According to optB88-vdW, a neutral Au interstitial in Sr2Au3Bi [Fmmm] (36-atom cell, from the pure elements) (remark: doubtful: it includes the strain energy of another functional's geometry) has a ΔE_f of 0.83 eV.
According to vdW-DF2, a neutral Pt vacancy (site 4 of 5) in Pt₁₂Pd₃Ga [P4/mmm] (32-atom cell, from the pure elements) (remark: doubtful: it includes the strain energy of another functional's geometry) has a ΔE_f of -0.83 eV.
According to optB86b-vdW, a neutral Cu antisite on the Se site (site 2 of 2) in Cu₂ZnSiSSe₃ [P1] (40-atom cell, from the pure elements) (remark: doubtful: it includes the strain energy of another functional's geometry) has a ΔE_f of 2.90 eV.
At the PBEsol level, a neutral C interstitial in Nb13Au3 [Pmmm] (32-atom cell, Nb-rich) shows a ΔE_f of 0.68 eV.
According to PBEsol, a neutral N interstitial in La8SiSb5 [I-4] (28-atom cell, from the pure elements) has a ΔE_f of -1.76 eV.
At the r2SCAN level, a neutral Y vacancy (6-fold site) in Y₂SSe₂ [Cmcm] (30-atom cell, from the pure elements) (remark: doubtful: the cell, or its vacuum, may be too small for this result) shows a ΔE_f of 7.58 eV.
According to MACE-MPA-0 (machine-learned potential), neutral interstitial H in VCo₈ [I4/mmm] (27-atom cell, V-rich) has a ΔE_f of -0.05 eV.
According to PBEsol, neutral interstitial B in W₂IrPt [P4/mmm] (36-atom cell, from the pure elements) (remark: doubtful) has a ΔE_f of 0.84 eV.
According to PBEsol, a neutral P antisite on the Sb site in GaAl₂P₂Sb [Cm] (54-atom cell, from the pure elements) has a ΔE_f of -0.77 eV.
At the r2SCAN level, a neutral Sr vacancy (3-fold site) in Sr₈PtBi₅ [I4̄] (28-atom cell, from the pure elements) (remark: doubtful: a reported test of magnetic order or of stability may not show what is said of it) shows a ΔE_f of 2.71 eV.
At the r2SCAN level, a neutral Ga vacancy in Ca₂Pd₃Ga [R3̄m] (24-atom cell, from the pure elements) shows a ΔE_f of 2.36 eV.
According to AM05, a neutral Pd interstitial in K2PdF6 [P-3m1] (27-atom cell, from the pure elements) (remark: doubtful: it includes the strain energy of another functional's geometry) has a ΔE_f of 2.42 eV.
According to MS1, a neutral P vacancy (site 6 of 6) in Ga₇P₆As [Cm] (28-atom cell, from the pure elements) (remark: doubtful: it includes the strain energy of another functional's geometry) has a ΔE_f of 3.54 eV.
According to r²SCAN+rVV10, a neutral Ca antisite on the Al site (site 3 of 3) in Ca₂PtPd₃Al₄ [P4̄m2] (40-atom cell, from the pure elements) has a ΔE_f of 1.42 eV.
At the LDA level, neutral interstitial N in Zr₆FeGa₂ [P6̄2m] (27-atom cell, from the pure elements) (remark: doubtful: it includes the strain energy of another functional's geometry) shows a ΔE_f of -3.47 eV.
At the PBEsol level, a neutral Sn vacancy in SnSSe [C2] (36-atom cell, from the pure elements) shows a ΔE_f of 2.09 eV.